{"formula": "amorphous Ga-Zn-O with Ga:Zn = 1:1", "case": "O atom (bonded to 2 Ga and 1 Zn; 3.68 Å from the defect) at an O vacancy holding two H (charge 0; as two H on metals; the missing O was bonded to 2 Ga and 1 Zn; nearest metals Ga at 1.7 Å, Ga at 2.9 Å, Ga at 3.1 Å, Zn at 3.6 Å and Ga at 3.7 Å)", "xc": "LAK on r2SCAN geometries", "remark": "such values missed their lab check; a learned potential made the glass; includes a lasting rearrangement of the glass", "quadrupole coupling C_Q of ¹⁷O [MHz]": 4.51}
{"formula": "amorphous In-Zn oxide (In:Zn = 1:3)", "case": "O atom (bonded to 4 Zn; 2.95 Å from the defect) at an O vacancy holding one H (charge -1; as H on metal; the missing O was bonded to 2 In and 2 Zn; nearest metals Zn at 1.9 Å, In at 1.9 Å, Zn at 2.1 Å, In at 2.4 Å and Zn at 2.7 Å)", "xc": "HSE06 on r2SCAN geometries", "remark": "such values missed their lab check; a learned potential made the glass; it may ionize in a larger cell; metals trap two of the electrons, and in HSE06 such forms are almost never as stable as charge +1", "quadrupole coupling C_Q of ¹⁷O [MHz]": 2.76}
{"formula": "amorphous In-Ga-Zn-O (In:Ga:Zn = 1:4:1)", "case": "O atom (bonded to 1 In, 1 Ga and 2 Zn at 1.85 to 2.41 Å), defect-free, quenched sample 4", "xc": "DFT-r2SCAN", "remark": "such values missed their lab check; a learned potential made the glass", "quadrupole coupling C_Q of ¹⁷O [MHz]": 3.41, "field-gradient asymmetry η": 0.71}
{"formula": "amorphous In-Ga-Zn-O (In:Ga:Zn = 1:1:2)", "case": "O atom (bonded to 2 In and 1 Zn; 3.42 Å from the defect) at an O vacancy holding one H (charge +1; as H on metal; the missing O was bonded to 2 In and 2 Zn; nearest metals Zn at 1.7 Å, In at 2.2 Å, In at 2.5 Å, Zn at 2.7 Å and Ga at 3.2 Å)", "xc": "HSE06 on r2SCAN geometries", "remark": "such values missed their lab check; a learned potential made the glass", "quadrupole coupling C_Q of ¹⁷O [MHz]": 3.86}
{"formula": "amorphous In-Ga-O with In:Ga = 1:5", "case": "O atom (bonded to 1 In and 2 Ga; 3.77 Å from the defect) at an O vacancy (charge 0; the missing O was bonded to 1 In and 2 Ga; nearest metals In at 1.4 Å, Ga at 1.5 Å, Ga at 2.5 Å, In at 3.4 Å and Ga at 3.6 Å)", "xc": "DFT-r2SCAN", "remark": "such values missed their lab check; a learned potential made the glass", "quadrupole coupling C_Q of ¹⁷O [MHz]": 4.44, "field-gradient asymmetry η": 0.05}
{"formula": "amorphous In-Ga-O with In:Ga = 1:1", "case": "O atom (bonded to 1 In and 2 Ga; 3.04 Å from the defect) at interstitial H (charge -1; as a hydroxyl; nearest metals Ga at 2.4 Å, In at 2.5 Å, In at 2.6 Å, Ga at 3.1 Å and In at 3.2 Å)", "xc": "LAK on r2SCAN geometries", "remark": "such values missed their lab check; a learned potential made the glass; metals trap two of the electrons, and in HSE06 such forms are almost never as stable as charge +1; includes a lasting rearrangement of the glass", "quadrupole coupling C_Q of ¹⁷O [MHz]": 4.20}
{"formula": "amorphous Ga-Zn oxide (Ga:Zn = 1:2)", "case": "O atom (bonded to 2 Ga and 1 Zn at 1.82 to 2.02 Å), defect-free, quenched sample 7", "xc": "HSE06 on r2SCAN geometries", "remark": "such values missed their lab check; a learned potential made the glass", "quadrupole coupling C_Q of ¹⁷O [MHz]": 5.57}
{"formula": "amorphous Ga-Zn oxide (Ga:Zn = 5:1)", "case": "O atom (bonded to 3 Ga at 1.85 to 2.06 Å), defect-free, quenched sample 4", "xc": "DFT-r2SCAN", "remark": "such values missed their lab check; a learned potential made the glass", "quadrupole coupling C_Q of ¹⁷O [MHz]": 5.31, "field-gradient asymmetry η": 0.27}
{"formula": "amorphous In-Ga-Zn oxide (In:Ga:Zn = 10:1:1)", "case": "O atom (bonded to 3 In; 3.49 Å from the defect) at an O vacancy (charge +2; the missing O was bonded to 4 In; nearest metals In at 2.2 Å, In at 2.4 Å, In at 2.7 Å, In at 2.8 Å and In at 3.5 Å)", "xc": "DFT-r2SCAN", "remark": "such values missed their lab check; a learned potential made the glass", "quadrupole coupling C_Q of ¹⁷O [MHz]": 5.40, "field-gradient asymmetry η": 0.05}
{"formula": "amorphous Ga-Zn oxide (Ga:Zn = 2:1)", "case": "O atom (bonded to 2 Ga and 1 Zn at 1.83 to 1.95 Å) (the 3rd highest in coupling of 4 such), defect-free, quenched sample 6", "xc": "HSE06 on r2SCAN geometries", "remark": "such values missed their lab check; a learned potential made the glass", "quadrupole coupling C_Q of ¹⁷O [MHz]": 5.45}
{"formula": "amorphous In-Zn-O with In:Zn = 1:2", "case": "O atom (bonded to 3 Zn; 3.80 Å from the defect) at interstitial H (charge -1; as a hydroxyl; nearest metals Zn at 2.2 Å, Zn at 2.5 Å, Zn at 2.6 Å, In at 2.8 Å and In at 2.9 Å)", "xc": "HSE06 on r2SCAN geometries", "remark": "such values missed their lab check; a learned potential made the glass; it may ionize in a larger cell; metals trap two of the electrons, and in HSE06 such forms are almost never as stable as charge +1", "quadrupole coupling C_Q of ¹⁷O [MHz]": 3.92}
{"formula": "amorphous In-Ga-Zn oxide (In:Ga:Zn = 2:3:1)", "case": "O atom (bonded to 1 In, 1 Ga and 2 Zn; 2.70 Å from the defect) at an O vacancy (charge +2; the missing O was bonded to 2 In, 1 Ga and 1 Zn; nearest metals In at 2.0 Å, Zn at 2.0 Å, In at 2.4 Å, Ga at 2.6 Å and Ga at 3.6 Å)", "xc": "LAK on r2SCAN geometries", "remark": "such values missed their lab check; a learned potential made the glass", "quadrupole coupling C_Q of ¹⁷O [MHz]": 3.95}
{"formula": "amorphous In-Ga-Zn-O (In:Ga:Zn = 3:2:1)", "case": "O atom (bonded to 2 In and 1 Ga; 3.98 Å from the defect) at an O vacancy (charge +2; the missing O was bonded to 1 In, 2 Ga and 1 Zn; nearest metals Zn at 2.4 Å, Ga at 2.5 Å, In at 2.8 Å, Ga at 2.9 Å and Ga at 3.5 Å)", "xc": "LAK on r2SCAN geometries", "remark": "such values missed their lab check; a learned potential made the glass", "quadrupole coupling C_Q of ¹⁷O [MHz]": 1.90}
{"formula": "amorphous In-Ga-Zn-O (In:Ga:Zn = 3:1:1)", "case": "O atom (bonded to 3 In and 1 Zn; 2.53 Å from the defect) at an O vacancy holding one H (charge +1; as H on metal; the missing O was bonded to 4 In; nearest metals In at 2.1 Å, In at 2.3 Å, In at 2.3 Å, In at 2.5 Å and In at 3.1 Å)", "xc": "HSE06 on r2SCAN geometries", "remark": "such values missed their lab check; a learned potential made the glass; the sign means little, as η is near 1", "quadrupole coupling C_Q of ¹⁷O [MHz]": -1.61}
{"formula": "amorphous In-Zn-O with In:Zn = 1:5", "case": "O atom (bonded to 4 Zn; 2.66 Å from the defect) at an O vacancy (charge +2; the missing O was bonded to 4 Zn; nearest metals Zn at 1.9 Å, Zn at 2.0 Å, Zn at 2.1 Å, Zn at 2.9 Å and Zn at 3.3 Å)", "xc": "LAK on r2SCAN geometries", "remark": "such values missed their lab check; a learned potential made the glass", "quadrupole coupling C_Q of ¹⁷O [MHz]": -1.61}
{"formula": "amorphous In-Ga-O with In:Ga = 3:1", "case": "O atom (bonded to 3 In; 2.44 Å from the defect) at an O vacancy holding two H (charge 0; as two H on metals; the missing O was bonded to 3 In and 1 Ga; nearest metals Ga at 2.1 Å, In at 2.2 Å, In at 2.2 Å, In at 2.3 Å and In at 3.6 Å)", "xc": "LAK on r2SCAN geometries", "remark": "such values missed their lab check; a learned potential made the glass", "quadrupole coupling C_Q of ¹⁷O [MHz]": 3.30}
{"formula": "amorphous In-Ga-O with In:Ga = 1:2", "case": "O atom (bonded to 3 Ga at 1.89 to 1.93 Å), defect-free, quenched sample 4", "xc": "DFT-r2SCAN", "remark": "such values missed their lab check; a learned potential made the glass", "quadrupole coupling C_Q of ¹⁷O [MHz]": 6.17, "field-gradient asymmetry η": 0.59}
{"formula": "amorphous In-Zn-O with In:Zn = 1:1", "case": "O atom (bonded to 1 In and 3 Zn; 3.00 Å from the defect) at interstitial H (charge +1; as a hydroxyl; nearest metals In at 2.6 Å, In at 2.6 Å, In at 2.8 Å, Zn at 2.9 Å and Zn at 3.1 Å)", "xc": "LAK on r2SCAN geometries", "remark": "such values missed their lab check; a learned potential made the glass", "quadrupole coupling C_Q of ¹⁷O [MHz]": -1.50}
{"formula": "amorphous Ga₂O₃", "case": "O atom (bonded to 3 Ga; 3.19 Å from the defect) at an O vacancy holding one H (charge -1; as H on metal; the missing O was bonded to 3 Ga; nearest metals Ga at 1.5 Å, Ga at 1.7 Å, Ga at 2.0 Å, Ga at 3.1 Å and Ga at 3.3 Å)", "xc": "LAK on r2SCAN geometries", "remark": "such values missed their lab check; a learned potential made the glass; metals trap two of the electrons", "quadrupole coupling C_Q of ¹⁷O [MHz]": 5.45}
{"formula": "amorphous In-Ga-Zn-O (In:Ga:Zn = 1:2:1)", "case": "O atom (bonded to 1 In, 1 Ga and 1 Zn; 3.92 Å from the defect) at an O vacancy with one H 3.9 Å away (charge -1; as H on metal; the missing O was bonded to 1 In and 2 Ga; the metals nearest to the vacant site are In at 1.4 Å, Ga at 1.7 Å, Zn at 2.2 Å, Ga at 2.8 Å and Zn at 3.6 Å)", "xc": "DFT-r2SCAN", "remark": "such values missed their lab check; a learned potential made the glass; metals trap two of the electrons, and in HSE06 such forms are almost never as stable as charge +1; the sign means little, as η is near 1", "quadrupole coupling C_Q of ¹⁷O [MHz]": -3.29, "field-gradient asymmetry η": 0.91}
{"formula": "amorphous In-Zn-O with In:Zn = 2:1", "case": "O atom (bonded to 2 In and 2 Zn; 3.33 Å from the defect) at interstitial H (charge -1; as H on metal; nearest metals In at 1.9 Å, In at 2.0 Å, Zn at 2.5 Å, Zn at 2.8 Å and In at 3.0 Å)", "xc": "LAK on r2SCAN geometries", "remark": "such values missed their lab check; a learned potential made the glass; usually not the lowest form at this charge", "quadrupole coupling C_Q of ¹⁷O [MHz]": 2.51}
{"formula": "amorphous In-Ga-Zn oxide (In:Ga:Zn = 4:1:1)", "case": "O atom (bonded to 1 In, 1 Ga and 1 Zn; 3.35 Å from the defect) at an O vacancy holding one H (charge +1; as H on metal; the missing O was bonded to 3 In and 1 Zn; nearest metals In at 2.2 Å, In at 2.3 Å, Zn at 2.5 Å, In at 2.6 Å and Ga at 3.3 Å)", "xc": "LAK on r2SCAN geometries", "remark": "such values missed their lab check; a learned potential made the glass", "quadrupole coupling C_Q of ¹⁷O [MHz]": 4.24}
{"formula": "amorphous Ga-Zn oxide (Ga:Zn = 1:5)", "case": "O atom (bonded to 4 Zn; 2.77 Å from the defect) at interstitial H (charge -1; as a hydroxyl; nearest metals Zn at 2.2 Å, Zn at 2.4 Å, Zn at 2.4 Å, Zn at 2.4 Å and Zn at 2.8 Å)", "xc": "DFT-r2SCAN", "remark": "such values missed their lab check; a learned potential made the glass; it may ionize in a larger cell; metals trap two of the electrons, and in HSE06 such forms are almost never as stable as charge +1; includes a lasting rearrangement of the glass; the sign means little, as η is near 1", "quadrupole coupling C_Q of ¹⁷O [MHz]": 1.49, "field-gradient asymmetry η": 0.92}
{"formula": "amorphous In-Zn oxide (In:Zn = 5:1)", "case": "O atom (neighbours Zn at 1.99 Å (which has 4 O), In at 2.09 Å (6 O), In at 2.18 Å (5 O), In at 2.41 Å (6 O); 2.6 Å from the defect) at interstitial H (charge -1; as H on metal; nearest metals In at 1.9 Å, In at 2.0 Å, In at 2.9 Å, In at 3.1 Å and In at 3.3 Å)", "xc": "LAK on r2SCAN geometries", "remark": "such values missed their lab check; a learned potential made the glass; usually not the lowest form at this charge; includes a lasting rearrangement of the glass", "quadrupole coupling C_Q of ¹⁷O [MHz]": -4.16, "field-gradient asymmetry η": 0.67}